PBEsol predicts that famatinite-type As4GaIn3 has an elastic constant C44 of 38.85 GPa, a Poisson's ratio (Hill average) of 0.285, a Vickers hardness (empirical estimate) of 4.451 GPa, a longitudinal speed of sound in a polycrystal of 4.206 km/s, a transverse speed of sound in a polycrystal of 2.307 km/s and an elastic Debye temperature of 256.0 K.

evGW0@r²SCAN gives BrCl3GaNa in Cm a calculated smallest direct gap of 7.458 eV.

SevenNet-l3i5 (machine-learned potential) gives GeO6PbTe in P-6c2 a shear modulus (Hill average) of 40.38 GPa, a Young's modulus (Hill average) of 106.8 GPa, an elastic constant C11 of 206.9 GPa, an elastic constant C12 of 105.5 GPa, an elastic constant C13 of 51.77 GPa and an elastic constant C33 of 125.1 GPa.

PBEsol predicts that Al4CoCu in C2/m has a density of states within about 0.2 eV of the Fermi level of 0.317 states/eV per atom.

HSE06 predicts that Ca2HgO2I2 in C2/m has a calculated smallest direct gap of 3.703 eV and a median energy of the optical transitions of 7.269 eV.

WC gives TlInCuCl2Br2 in Cmcm a volume of 26 Å³ per atom.

PBEsol+SOC predicts that cubic SiU3 has a density of states within about 0.2 eV of the Fermi level of 2.192 states/eV per atom and a mean Fermi velocity of 1.491 10⁵ m/s.

PBEsol gives Bi3SeTe5Tl3 in Cm a formation energy of -0.3 eV per atom.

r2SCAN predicts that Ga4MnRu5 in P4/mmm (in the MnCo5Ga4 lattice) has a bulk modulus of 414 GPa.

r2SCAN predicts that NbO8Rb3 in I-42m (in the K3NbO8 lattice) has a mean distance to the nearest neighbour of 1.828 Å and a mean distance from the Rb site to its first shell of neighbours of 2.920 Å.

r2SCAN gives Lu2OSn in P4/nmm (+3% strain applied along the [110] axis) a density of states within about 0.2 eV of the Fermi level of 0.118 states/eV per atom, an energy relative to the unstrained cell of 10.58 meV/atom and a uniaxial stress, positive in tension of 5.671 GPa.

SCAN+rVV10 gives SrVSbO6 in P-1 (P-1 order with 67% unlike pairs) (remark: doubtful) a hole mass (harmonic mean over directions) of 2.288 m_e.

r2SCAN gives rutile TiO2 in P42/mnm a bulk modulus of 235 GPa. Experimentally, it has a bulk modulus of 213.6 GPa (rutile, single crystal, 298 K, isothermal, ultrasonic).

HSE06 predicts that Ag2Al2STe3 in Pc (P1 chemical order, 42% hetero-pairs) has an energy relative to the C2 order of 7.006 meV/atom.

PBEsol predicts that OTeZr in P63mc has a density of states within about 0.2 eV of the Fermi level of 0.292 states/eV per atom.

OFR2 gives 1T-NbTe2 in P-3m1 (remark: doubtful: it includes the strain energy of another functional's geometry) a formation energy of -0.5 eV per atom.